{"formula": "α-cristobalite SiO₂(101) surface with 4.9 NH₂/nm²", "case": "band of the N-H stretch of weakly hydrogen-bonded NH2 bonded to Hf and Si (the lower in wavenumber of 2 such; one mode per cell) at the reacting site after the step N-H* + Hf(NEtMe)4 → N-Hf(NEtMe)3* + HNEtMe, computational cell 1.6 nm² in area", "xc": "rev-vdW-DF2", "remark": "not checked against measurements; one of several forms of this termination; the product may have lower forms", "absolute IR intensity A per cell (E-field perpendicular to the surface) [km/mol]": 0.9}
{"formula": "β-Si3N4(0001) with 6.0 NH2 and 6.0 NH per nm²", "case": "band of the scissor of NH2 bonded to Hf and Si (3 modes per cell) at the reacting site before the step N-HfCl3* + N2H4 → N-HfCl2(NHNH2)* + HCl (earlier: HfCl4 binds at N-H and loses Cl as HCl), 1.5 nm² cell", "xc": "PBEsol", "remark": "not checked against measurements", "absolute IR intensity A per cell (E-field perpendicular to the surface) [km/mol]": 27}
{"formula": "hydrogen-terminated silicon (100)-(2×1) with one hydrogen atom at each end of every dimer", "case": "band of the bend of SiH bonded to three Si (2 modes per cell) at the reacting site before the step Si-H* + SiMe3(NMe2) → Si-SiMe3* + HNMe2, computational cell 1.2 nm² in area", "xc": "PBEsol", "remark": "not checked against measurements", "absolute IR intensity A per cell (E-field perpendicular to the surface) [km/mol]": 0.1}